Calculated properties

| crystal | symmetry | case | measured | functional | remark | result |
|---|---|---|---|---|---|---|
| PdCu$_{4}$In | F$\bar{4}$3m | - | - | DFT-r2SCAN | - | N(E) within ~0.2 eV of E$_{F}$ 0.306 states/eV per atom |
| W$_{2}$TiS$_{2}$Se$_{2}$Te$_{2}$ | P3m1 | - | - | rev-vdW-DF2 | - | N(E) within ~0.2 eV of E$_{F}$ 0.450 states/eV per atom; spin polarization near the Fermi level 23.70 %; largest single-site spin moment (m$_{max}$) 0.213 Bohr magnetons |
| TiNiCu$_{2}$ | P2$_{1}$/m | (001) plane strained biaxially by -1% | - | DFT-PBEsol | - | N(E) within ~0.2 eV of E$_{F}$ 0.686 states/eV per atom; strain energy 2.334 meV atom⁻¹; average of the two in-plane principal stresses (tension taken as positive) -3.021 GPa |
| ZrTaNi$_{2}$Au$_{2}$Al$_{2}$ | P3m1 | - | - | DFT (LDA) | - | N(E) within ~0.2 eV of E$_{F}$ 0.458 states/eV per atom |
| niobium (Nb) | Pm$\bar{3}$n | - | - | r2SCAN+SOC | - | N(E) within ~0.2 eV of E$_{F}$ 1.358 states/eV per atom |
| Sr$_{4}$AgCu$_{3}$ | Pmm2 | ε_[100] = +1%, uniaxial | - | BEEF-vdW | - | N(E) within ~0.2 eV of E$_{F}$ 0.572 states/eV per atom |
| 1T-palladium diselenide | P$\bar{3}$m1 | [0001], [1$\bar{1}$00] shear strain component = +3.6% | - | r2SCAN+SOC | - | N(E) within ~0.2 eV of E$_{F}$ 0.377 states/eV per atom; Fermi velocity averaged over the Fermi surface 4.980 10⁵ m/s; strain energy 1.314 meV atom⁻¹; τ 0.583 GPa |
| Ti$_{2}$CoNiSi$_{2}$ | R3m | - | - | PBEsol+SOC | - | N(E) within ~0.2 eV of E$_{F}$ 0.681 states/eV per atom |
| Mo$_{2}$TaSe$_{2}$Te$_{4}$ | P3m1 | - | - | DFT-r2SCAN | - | N(E) within ~0.2 eV of E$_{F}$ 0.448 states/eV per atom |
| La3Ni2 | I4/mmm | - | - | DFT-r2SCAN | - | N(E) within ~0.2 eV of E$_{F}$ 1.122 states/eV per atom |
| AuIn2 | Fm-3m | +1.5% uniaxial strain along [111] | - | DFT-r2SCAN | - | N(E) within ~0.2 eV of E$_{F}$ 0.333 states/eV per atom; Fermi velocity averaged over the Fermi surface 12.06 10⁵ m/s; strain energy 0.275 meV atom⁻¹; uniaxial stress σ (positive in tension) 0.586 GPa |
| HfZr$_{4}$N$_{4}$ | I4/m | - | - | DFT-PBEsol | - | N(E) within ~0.2 eV of E$_{F}$ 0.443 states/eV per atom |
| NiCu$_{6}$ | C2/m | ε_[010] = -0.75%, uniaxial | - | DFT-PBEsol | - | N(E) within ~0.2 eV of E$_{F}$ 0.432 states/eV per atom; strain energy 0.309 meV atom⁻¹; uniaxial stress σ (positive in tension) -1.312 GPa |
| Ti$_{3}$MoC$_{4}$ | R$\bar{3}$m | - | - | r2SCAN+SOC | - | N(E) within ~0.2 eV of E$_{F}$ 0.262 states/eV per atom |
| Ni2In | Cmcm | -1.5% uniaxial strain along [100] | - | DFT-r2SCAN | - | N(E) within ~0.2 eV of E$_{F}$ 0.691 states/eV per atom; strain energy 0.571 meV atom⁻¹; uniaxial stress σ (positive in tension) -0.737 GPa |
| Fe$_{6}$AlGe | P$\bar{6}$m2 | ferromagnetic (0001) planes stacked antiferromagnetically | - | DFT-PBEsol | - | N(E) within ~0.2 eV of E$_{F}$ 1.308 states/eV per atom; largest single-site spin moment (m$_{max}$) 1.552 Bohr magnetons; ΔE relative to the FM-initialized calculation 99.80 meV per Fe atom |
| NaUN$_{4}$ | R$\bar{3}$m | - | - | MS-PBEl | - | N(E) within ~0.2 eV of E$_{F}$ 0.684 states/eV per atom |
| SmCoGe | P4/nmm | constrained to the SmCoSi lattice | - | DFT-r2SCAN | - | N(E) within ~0.2 eV of E$_{F}$ 1.510 states/eV per atom; spin polarization near the Fermi level 61.79 %; largest single-site spin moment (m$_{max}$) 5.435 Bohr magnetons |
| iron carbide (Fe$_{3}$C) | R$\bar{3}$c | magnetic ordering: UUD | - | DFT (LDA) | - | N(E) within ~0.2 eV of E$_{F}$ 1.324 states/eV per atom; spin polarization near the Fermi level 10.22 %; largest single-site spin moment (m$_{max}$) 1.371 Bohr magnetons; energy relative to the FM-initialized state 79.06 meV per Fe atom |
| CaCuPH | P6$_{3}$mc | - | - | DFT-r2SCAN | - | N(E) within ~0.2 eV of E$_{F}$ 0.398 states/eV per atom |
| Ti$_{2}$ZnN MAX phase | - | - | - | r2SCAN-L | - | N(E) within ~0.2 eV of E$_{F}$ 0.538 states/eV per atom |
| SrRuO3 | Imma | +2% biaxial strain in the (010) plane, other dimensions held | unstrained SrRuO3 (perovskite, Pnma): ordered moment 1.4 μB (for Ru, neutron diffraction) | DFT-PBEsol | - | N(E) within ~0.2 eV of E$_{F}$ 0.460 states/eV per atom; spin polarization near the Fermi level -26.17 %; largest single-site spin moment (m$_{max}$) 1.306 Bohr magnetons; strain energy 11.85 meV atom⁻¹; average of the two in-plane principal stresses (tension taken as positive) 8.045 GPa |
| CrV3P4 | Pm | -1% biaxial strain in the (001) plane | - | r2SCAN+rVV10 | doubtful: the average over energy may be far from the value at the Fermi level itself, and can even change the other way | N(E) within ~0.2 eV of E$_{F}$ 0.510 states/eV per atom |
| Nb$_{6}$Re | R$\bar{3}$ | - | - | DFT-PBEsol | - | N(E) within ~0.2 eV of E$_{F}$ 0.945 states/eV per atom |
| MgGa$_{6}$Al | P4/mmm | 7.5 GPa | - | OFR2 | - | N(E) within ~0.2 eV of E$_{F}$ 0.349 states/eV per atom |
| Mn2FeCo | Amm2 | - | - | DFT-PBEsol | - | N(E) within ~0.2 eV of E$_{F}$ 1.303 states/eV per atom |
| Pd$_{2}$Al | P6$_{3}$/mmc | constrained to the Pd$_{2}$Pb lattice | - | SCAN+rVV10 | - | N(E) within ~0.2 eV of E$_{F}$ 0.372 states/eV per atom |
| Pd6NiAl2 | Fmmm | - | - | r2SCAN+rVV10 | - | N(E) within ~0.2 eV of E$_{F}$ 0.571 states/eV per atom |
| L12 Fe$_{3}$Pt | Pm$\bar{3}$m | 120° magnetically ordered state | Fe3Pt (Cu3Au type, Pm-3m): ordered moment 2.7 μB (for Fe, 4.2 K, atomically ordered) | WC | - | N(E) within ~0.2 eV of E$_{F}$ 2.296 states/eV per atom; Fermi velocity averaged over the Fermi surface 1.181 10⁵ m/s; largest single-site spin moment (m$_{max}$) 2.202 Bohr magnetons; energy relative to the FM-initialized state 169.5 meV per Fe atom |
| simple cubic bismuth | Pm$\bar{3}$m | - | - | DFT-r2SCAN | - | N(E) within ~0.2 eV of E$_{F}$ 0.521 states/eV per atom; Fermi velocity averaged over the Fermi surface 17.81 10⁵ m/s |
| B2 PdIn | - | (111) plane strained biaxially by -3% | - | DFT-r2SCAN | - | N(E) within ~0.2 eV of E$_{F}$ 0.310 states/eV per atom; Fermi velocity averaged over the Fermi surface 11.33 10⁵ m/s; strain energy 21.89 meV atom⁻¹; average of the two in-plane principal stresses (tension taken as positive) -6.622 GPa |
| Au$_{3}$Mg$_{4}$ | I4/mmm | - | - | MS-B86bl | - | N(E) within ~0.2 eV of E$_{F}$ 0.309 states/eV per atom |